r²SCAN molecular dynamics predicts that the recoil ejection of S from the surface of clean Cu(110) + 16.7 S/nm² (kick along the outward normal to the S atom, which has 4 S-Cu bonds to the surface and is outermost, 0.72 nm² cell at 0 K, one trajectory after a recoil of 5.734 eV) has a pull-back force on S at 9.11 fs of 2.27 eV/Å, a pull-back force on S at 19.53 fs of 3.04 eV/Å, a pull-back force on S at 32.38 fs of 2.00 eV/Å, a pull-back force on S at 45.71 fs of 1.52 eV/Å, a pull-back force on S at 66.15 fs of 1.00 eV/Å and a pull-back force on S at 91.38 fs of 0.56 eV/Å.